{"compound": "cubic NbSi", "space_group": "P213", "method": "r²SCAN", "absorption of a small sphere in water (400 to 700 nm) [μm²/μm³]": 13, "absorption of a small sphere in water (700 to 1350 nm) [μm²/μm³]": 5.0}
{"compound": "monoclinic C13H22O2", "space_group": "P21", "method": "r²SCAN+rVV10 shifted to the HSE06 gap", "onset of direct absorption at 1 per μm [eV]": 6.06, "theoretical onset above band gap [eV]": 0.00, "onset of direct absorption at 10 per μm [eV]": 6.40, "direct absorption at 589 nm [per μm]": 0.00, "efficiency of an ideal solar cell 0.5 μm thick by direct absorption [%]": 0.0}
{"compound": "monoclinic Ti6WAl3", "space_group": "P21/m", "method": "r²SCAN", "mean Bader basin volume (Ti) [Å³]": 12.7, "mean Bader basin volume (W) [Å³]": 26.0, "mean Bader basin volume (Al) [Å³]": 20.6}
{"compound": "Li3Y3ZrO8", "space_group": "C222", "method": "r²SCAN", "electrons per atom (filled shells, Y 4d)": 1.3, "band centre from the valence band top (filled shells, Y 4d) [eV]": -2.30, "electrons per atom (filled shells, Zr 4d)": 1.8, "band centre from the valence band top (filled shells, Zr 4d) [eV]": -2.60, "electrons per atom (filled shells, O 2p)": 5.0, "band centre from the valence band top (filled shells, O 2p) [eV]": -1.67}
{"compound": "rhombohedral MgTiSn(PO4)3", "space_group": "R3c", "method": "r²SCAN+U shifted to the HSE06 gap", "refractive index at 589 nm (across c)": 1.68, "refractive index at 589 nm (along c)": 1.70}
{"compound": "cubic Hf3ZrO", "space_group": "Pm-3m", "method": "r²SCAN", "volume [Å³ per atom]": 18.4}
{"compound": "trigonal Sr3YTi2O9", "space_group": "P-3m1", "method": "r²SCAN", "mean Bader charge (Sr) [e]": 1.64, "mean Bader charge (Y) [e]": 2.19, "mean Bader charge (Ti) [e]": 2.34, "mean Bader charge (O) [e]": -1.31}
{"compound": "monoclinic potassium hexaiodotechnetate(IV)", "space_group": "P21/c", "method": "HSE", "theoretical least direct gap [eV]": 2.03}
{"compound": "CuCmO2", "space_group": "R-3m", "method": "r²SCAN shifted to the HSE06 gap", "refractive index at 589 nm (across c)": 2.26, "refractive index at 589 nm (along c)": 2.11}
{"compound": "monoclinic Ca3Zn2Ge4", "space_group": "C2/m", "method": "r²SCAN", "bulk modulus [GPa]": 59}
{"compound": "orthorhombic BiCu3S4", "space_group": "Pmn21", "method": "r²SCAN", "bulk modulus [GPa]": 74}
{"compound": "rhombohedral magnesium hexafluorosilicate", "space_group": "R-3", "method": "r²SCAN+SOC", "r2SCAN gap with the coupling [eV]": 8.94}
{"compound": "rhombohedral Sn3As2Te6", "space_group": "R-3m", "method": "r²SCAN+rVV10", "field gradient Vzz (As) [×10²¹ V/m²]": -3.18, "field gradient's asymmetry (As)": 0.00, "quadrupole coupling size (As) [MHz]": 23.9, "highest NQR line (As) [MHz]": 12.0}
{"compound": "YIrH3", "space_group": "Cmcm", "method": "r²SCAN", "mean Bader charge (Y) [e]": 1.93, "mean Bader charge (Ir) [e]": -0.77, "mean Bader charge (H) [e]": -0.39}
{"compound": "monoclinic Ba4AgI2Br", "space_group": "P2/m", "method": "r²SCAN+rVV10", "states at Fermi level with spin-orbit coupling [per eV per atom]": 0.51}
{"compound": "K2NiF4-type cesium tetrachlorocadmate", "method": "r²SCAN+rVV10", "mean Bader basin volume (Cs) [Å³]": 38.3, "mean Bader basin volume (Cd) [Å³]": 15.3, "mean Bader basin volume (Cl) [Å³]": 32.5}